Simulation summary

We ran GGA-PBEsol on I substituting for Cl in a sheet of OsO2Cl2 (1 in 8) and found that its lattice parameter a is 3.695 Å, its geometric thickness (center to center of the outermost atoms) is 4.998 Å, its average distance from the dopant atom to the nearest neighboring atom is 2.694 Å and its ΔA_atom/A_atom is 0.077 %.
When an Al_Pd center in 1T-palladium ditelluride (on 1 of 9 sublattice sites) is calculated with r²SCAN, the lattice parameter a is 4.062 Å, the c is 5.308 Å, the doped-site bond distance d_avg, averaged over the 6 nearest neighbours is 2.742 Å and the relative change in volume per atom is 1.254 %.
We ran r2SCAN+D3(BJ) on Sn4PtS10 (P-3m1) and found that its lattice parameter a is 3.634 Å and its c is 28.98 Å.
We ran r²SCAN on Ge3Sn5 (Fmm2) and found that its lattice parameter a is 8.795 Å, its lattice parameter b is 8.831 Å, its c is 12.51 Å, its density is 5.547 g/cm³, its ⟨dNN⟩ is 2.614 Å and its mean Sn–neighbor distance (4 nearest neighbors) is 2.753 Å.
When a Cd_Si center in ThSi2-type yttrium disilicide (I41/amd) (on 1 of 20 sublattice sites) is calculated with r²SCAN, the lattice parameter a is 4.010 Å, the c is 14.52 Å, the doped-site bond distance d_avg, averaged over the 3 nearest neighbours is 2.476 Å and the relative change in volume per atom is 1.510 %.
We ran r²SCAN on a Cu_Ni center in ZrNiSi2 (Cmcm) (on 1 of 8 sublattice sites) and found that its lattice parameter a is 3.691 Å, its lattice parameter b is 16.50 Å, its c is 3.834 Å, its doped-site bond distance d_avg, averaged over the 5 nearest neighbours is 2.323 Å and its relative change in volume per atom is 0.453 %.
When Sc substituting for Pt (site 1 of 2) in D024 TiPt3 (P63/mmc) (1 in 24) is calculated with r²SCAN, the lattice parameter a is 5.559 Å, the c is 9.110 Å, the doped-site bond distance d_avg, averaged over the 12 nearest neighbours is 2.807 Å and the relative change in volume per atom is 0.941 %.
We ran r²SCAN on CaLaN4 (C2) and found that its lattice parameter a is 6.508 Å, its lattice parameter b is 4.040 Å and its c is 6.527 Å.
When RbKAu2S2 (Amm2) is calculated with HSE06, the lattice parameter a is 6.965 Å, the lattice parameter b is 6.553 Å and the c is 8.008 Å.
We ran r²SCAN on an Au_Ag center (14-fold site) in Sc4ZrAg3 (P4/mmm) (on 1 of 12 sublattice sites) and found that its lattice parameter a is 3.315 Å, its c is 15.19 Å, its doped-site bond distance d_avg, averaged over the 14 nearest neighbours is 3.140 Å and its relative change in volume per atom is -0.181 %.
We ran r²SCAN on a Bi_Se center (next to 1 Cu and 2 Sc) in BaScCuSe3 (P21/m) (on 1 of 12 sublattice sites) and found that its lattice parameter a is 8.613 Å, its lattice parameter b is 4.050 Å, its c is 9.311 Å, its doped-site bond distance d_avg, averaged over the 3 nearest neighbours is 2.833 Å and its relative change in volume per atom is 2.339 %.
We ran GGA-PBEsol on Sr3ZnIn (Cmcm) and found that its lattice parameter a is 5.645 Å, its lattice parameter b is 21.65 Å, its c is 5.638 Å, its density is 4.271 g/cm³, its ⟨dNN⟩ is 3.368 Å and its shortest interatomic contact is 3.350 Å.
We ran r²SCAN on a Pb_Sn center (site 1 of 2) in LaRh4Sn6 (I-42m) (on 1 of 18 sublattice sites) and found that its lattice parameter a is 7.035 Å, its c is 9.641 Å, its doped-site bond distance d_avg, averaged over the 4 nearest neighbours is 2.744 Å and its relative change in volume per atom is 0.520 %.
We ran r²SCAN on a Zr_Ti center (site 2 of 2) in Ti3NTe (Cmcm) (on 1 of 18 sublattice sites) and found that its lattice parameter a is 3.373 Å, its lattice parameter b is 11.29 Å, its c is 8.023 Å, its doped-site bond distance d_avg, averaged over the 2 nearest neighbours is 2.265 Å and its relative change in volume per atom is 1.541 %.
When a Mn_Si center in CsCl-type cobalt monosilicide (on 1 of 16 sublattice sites) is calculated with GGA-PBEsol, the lattice parameter a is 2.758 Å, the doped-site bond distance d_avg, averaged over the 8 nearest neighbours is 2.471 Å and the relative change in volume per atom is 0.596 %.
When Cu substituting for Zn (site 2 of 3) in Mg2Zn5Te7 (Imm2) (1 in 10) is calculated with r²SCAN, the lattice parameter a is 4.373 Å, the lattice parameter b is 30.81 Å, the c is 6.179 Å, the doped-site bond distance d_avg, averaged over the 4 nearest neighbours is 2.585 Å and the relative change in volume per atom is -0.967 %.